Q: What does rev-vdW-DF2 give for the formation of cyclo[CH$_{2}$CH$_{2}$CH$_{2}$CH$_{2}$CH]* and H* from cyclo[CH$_{2}$CH$_{2}$CH$_{2}$CH$_{2}$CH$_{2}$]* on the Si termination of MnP-type RhSi(011) (lattice constants b < a < c) (remark: this method missed its lab check)?
A: The transition-state energy relative to the adsorbed reactant is 1.05 eV and the transition-state energy relative to the gas-phase reactant is 0.55 eV.

Q: What does LAK give for interstitial N in a stack of orthorhombic Hf0.5Zr0.5O2 between TiN(111) electrodes with 5.6 more O per nm² (distance to the outermost electrode plane 1.5 Å, interface 1, sheet density 6.3×10¹³ cm⁻²) (remark: one site in one model; the defect moves or rebonds away from this site; not checked against measurements)?
A: The formation energy with the electron reservoir at the electrode Fermi level and N$_{2}$ molecules as the atomic reservoir is -2.91 eV.